Calculated properties

- lanthanum scandate (001) (Pnma)/strontium zirconate (001) (Pnma) interface: r2SCAN+rVV10 with HSE06 band edges valence band offset Ev(LaScO₃) − Ev(SrZrO₃) 0.461 eV, conduction band offset Ec(LaScO₃) − Ec(SrZrO₃) 0.996 eV
- magnesium fluoride (100) (P4₂/mnm)/lanthanum aluminate (110) (Pm3̄m) interface, fit 2: r2SCAN+rVV10 with HSE06 band edges valence band offset Ev(MgF₂) − Ev(LaAlO₃) -3.23 eV, conduction band offset Ec(MgF₂) − Ec(LaAlO₃) 1.53 eV
- rubidium chloride (100) (Fm3̄m)/aluminum tantalate (010) (Pbcn) interface: r2SCAN+rVV10 with HSE06 band edges valence band offset Ev(RbCl) − Ev(AlTaO₄) -1.26 eV, conduction band offset Ec(RbCl) − Ec(AlTaO₄) 0.0525 eV
- ruthenium diphosphide (010) (Pnnm)/Sr₂Sn (001) (Pnma) interface: r2SCAN+rVV10 with HSE06 band edges valence band offset Ev(RuP₂) − Ev(Sr₂Sn) -0.948 eV, conduction band offset Ec(RuP₂) − Ec(Sr₂Sn) -0.430 eV
- Fm-3m CaF2(110) on R-3m RbPrSe2(10-14), fit 3: r2SCAN+rVV10 with HSE06 band edges (remark: 4f levels left out) valence band offset Ev(CaF₂) − Ev(RbPrSe₂) -4.63 eV, conduction band offset Ec(CaF₂) − Ec(RbPrSe₂) 2.35 eV
- R-3m Bi2Te3(0001) on P42/n Ag4SiO4(101): r2SCAN+rVV10 with HSE06 band edges valence band offset Ev(Bi₂Te₃) − Ev(Ag₄SiO₄) 0.197 eV, conduction band offset Ec(Bi₂Te₃) − Ec(Ag₄SiO₄) -1.34 eV
- Pm-3m ScF3(110) on Pca21 ZrO2(110): r2SCAN+rVV10 with HSE06 band edges valence band offset Ev(ScF₃) − Ev(ZrO₂) -2.66 eV, conduction band offset Ec(ScF₃) − Ec(ZrO₂) 0.630 eV
- sodium fluoride (100) (Fm3̄m)/HZO (001) (P2₁) [ferroelectric hafnia (100)] interface: r2SCAN+rVV10 with HSE06 band edges valence band offset Ev(NaF) − Ev(HfZrO₄) -2.44 eV, conduction band offset Ec(NaF) − Ec(HfZrO₄) 0.678 eV
- Fm-3m HfO2(110) on P41212 SiO2(100): r2SCAN+rVV10 with HSE06 band edges valence band offset Ev(HfO₂) − Ev(SiO₂) 0.465 eV, conduction band offset Ec(HfO₂) − Ec(SiO₂) -1.66 eV
- alumina (0001) (R3̄c)/calcium oxide (100) (Fm3̄m) interface: r2SCAN+rVV10 with HSE06 band edges valence band offset Ev(Al₂O₃) − Ev(CaO) -2.06 eV, conduction band offset Ec(Al₂O₃) − Ec(CaO) 0.821 eV
- Fm-3m CaF2(110) on Cmc21 Bi2SiO5(110): r2SCAN+rVV10 with HSE06 band edges valence band offset Ev(CaF₂) − Ev(Bi₂SiO₅) -2.70 eV, conduction band offset Ec(CaF₂) − Ec(Bi₂SiO₅) 3.05 eV
- indium nitride (112̄0) (P6₃mc)/zinc gallate (100) (Fd3̄m) interface: r2SCAN+rVV10 with HSE06 band edges valence band offset Ev(InN) − Ev(ZnGa₂O₄) 1.57 eV, conduction band offset Ec(InN) − Ec(ZnGa₂O₄) -2.16 eV
- germanium dioxide (110) (P4₂/mnm)/carbon (110) (Fd3̄m) interface: r2SCAN+rVV10 with HSE06 band edges valence band offset Ev(GeO₂) − Ev(C) -1.44 eV, conduction band offset Ec(GeO₂) − Ec(C) -2.99 eV
- zirconium germanate (112) (I4₁/a)/molybdenum ditelluride (0001) (P6₃/mmc) interface: r2SCAN+rVV10 with HSE06 band edges valence band offset Ev(ZrGeO₄) − Ev(MoTe₂) -3.36 eV, conduction band offset Ec(ZrGeO₄) − Ec(MoTe₂) 1.26 eV
- strontium fluoride (111) (Fm3̄m)/lanthanum fluoride selenide (101̄2) (P6₃/mmc) interface, fit 2: r2SCAN+rVV10 with HSE06 band edges valence band offset Ev(SrF₂) − Ev(LaSeF) -4.57 eV, conduction band offset Ec(SrF₂) − Ec(LaSeF) 2.06 eV
- lithium oxide (111) (Fm3̄m)/Ca₃SiO (110) (Pnma) interface: r2SCAN+rVV10 with HSE06 band edges valence band offset Ev(Li₂O) − Ev(Ca₃SiO) -3.96 eV, conduction band offset Ec(Li₂O) − Ec(Ca₃SiO) 2.16 eV
- zinc oxide (101̄0) (P6₃mc)/zinc germanium nitride (100) (Pna2₁) interface: r2SCAN+rVV10 with HSE06 band edges valence band offset Ev(ZnO) − Ev(ZnGeN₂) -0.832 eV, conduction band offset Ec(ZnO) − Ec(ZnGeN₂) -1.57 eV
- rubidium bromide (110) (Fm3̄m)/lanthanum oxyorthosilicate (100) (P2₁/c) interface, fit 2: r2SCAN+rVV10 with HSE06 band edges valence band offset Ev(RbBr) − Ev(La₂SiO₅) 0.0154 eV, conduction band offset Ec(RbBr) − Ec(La₂SiO₅) -0.866 eV
- lutetium niobate (010) (C2/c)/Bi₂GeTe₄ (0001) (R3̄m) interface: r2SCAN+rVV10 with HSE06 band edges valence band offset Ev(LuNbO₄) − Ev(Bi₂GeTe₄) -3.29 eV, conduction band offset Ec(LuNbO₄) − Ec(Bi₂GeTe₄) 1.57 eV
- barium oxide (100) (Fm3̄m)/barium telluride (100) (Fm3̄m) interface: r2SCAN+rVV10 with HSE06 band edges valence band offset Ev(BaO) − Ev(BaTe) -0.885 eV, conduction band offset Ec(BaO) − Ec(BaTe) 0.298 eV
- Fm-3m KI(100) on I4/mmm Sr4P2O(001), fit 2: r2SCAN+rVV10 with HSE06 band edges valence band offset Ev(KI) − Ev(Sr₄P₂O) -2.37 eV, conduction band offset Ec(KI) − Ec(Sr₄P₂O) 0.434 eV
- calcium sulfide (100) (Fm3̄m)/KHoS₂ (0001) (R3̄m) interface: r2SCAN+rVV10 with HSE06 band edges (remark: 4f levels left out) valence band offset Ev(CaS) − Ev(KHoS₂) -2.74 eV, conduction band offset Ec(CaS) − Ec(KHoS₂) -2.52 eV
- germanium monosulfide (001) (Pnma)/yttrium dititanate (110) (Fd3̄m) interface: r2SCAN+rVV10 with HSE06 band edges valence band offset Ev(GeS) − Ev(Y₂Ti₂O₇) 3.23 eV, conduction band offset Ec(GeS) − Ec(Y₂Ti₂O₇) 0.419 eV
- cadmium cyanamide (011̄2) (R3̄m)/carbon (100) (Fd3̄m) interface: r2SCAN+rVV10 with HSE06 band edges valence band offset Ev(CdCN₂) − Ev(C) -0.256 eV, conduction band offset Ec(CdCN₂) − Ec(C) -1.96 eV